At the PET-OMat-S (machine-learned potential) level, Sn2Nb (001) (#139) (13.9 Å thick) shows a surface energy per unit area of 0.82 J/m². At the DFT (PBEsol) level, a neutral Mn(Rh) center (8-fold site) in Ga2CuRh2MnTi2 (#115) (32-atom supercell, elemental reference states) shows a formation enthalpy of 1.08 eV. At the DFT (PBEsol) level, CaKAs (#129) (remark: doubtful: two programs disagree under PBEsol) shows an orientationally averaged effective hole mass (harmonic average) of 1.986 m_0. According to PET-OMAD-S (machine-learned potential), ZnHgPb8Se8Te2 (Amm2) has a mean atomic volume of 28.2 Å3/atom.